DFT results

F_O in monoclinic HfO2 (P21/c) (on the O site with 3 Hf neighbours at a mean 2.08 Å, net spin 1 μB at charge 0 and 0 μB at charge -1) was studied in DD-r2SCAN (remark: a lower electronic state was found; such barriers missed their lab check, and real ones can be far lower), where its ΔEb for electron capture, q = 0 (classical, from potential energy curves along the configuration coordinate) equals 0.04 eV and its ΔEb for e⁻ capture (Marcus), initial charge state 0 equals 0.04 eV.